Computed values

Mg5Se4Te [R3m, No. 160] / LDA / reciprocal of the direction-averaged inverse hole effective mass 0.477 m₀
MgCaPO4F [C2/c, No. 15], +2.25% shear strain between [100] and [010] / revM11 / calculated minimum vertical band gap 13.55 eV
Sb4BNAs4 [I-4, No. 82] / HSE / enthalpy of formation 0.29 eV/atom
NaAlP2Se6 [C2] / rVV10 / volume per atom 25.0 Å³/atom
TaAlCa2O6 [Fm-3m, No. 225] / r²SCAN / calculated minimum vertical band gap 4.093 eV
Eu2Cu2SiGe [P-6m2], on the lattice of Ca2Cu2SiGe / HISS (remark: doubtful: it relaxed to a cell whose proportions differ from the given one's by over 8%) / calculated energy gap 0.00 eV
TiSi3C4 [R3m, No. 160] / AM05 / reciprocal of the direction-averaged inverse hole effective mass 0.740 m₀
Pd2MgCaSi2 [P-3m1, No. 164], on the lattice of CaMgPd2Ga2 / r²SCAN / density of electronic states g(E) within roughly 0.2 eV on either side of the Fermi level 0.401 states/eV per atom / intraband plasma frequency ω_p (isotropic average) 5.385 eV / basal-plane Drude plasma energy ħω_p 6.303 eV / intraband plasma frequency ω_p (E ∥ c) 2.748 eV / directionally averaged resistivity–mean free path product 12.99 10⁻¹⁶ Ω m² / basal-plane ρλ 9.813 10⁻¹⁶ Ω m²
PbSn2Si [R3m, No. 160] / GGA-PBEsol / volume per atom 32.2 Å³/atom
HgCd4S3Se2 [Imm2, No. 44] / r²SCAN / calculated energy gap 0.87 eV
AlInCu2Se4 [I-4, No. 82] / r²SCAN / volume per atom 23.0 Å³/atom
Cd5S3Se2 [I-4m2, No. 119] / HSE / lattice parameter along the a axis 4.236 Å / cell length c 29.91 Å / ρ_calc 5.050 g cm⁻³ / average nearest-neighbor distance 2.585 Å / shortest Cd nearest-neighbour distance 2.557 Å / maximum first-shell bond length around cadmium 2.646 Å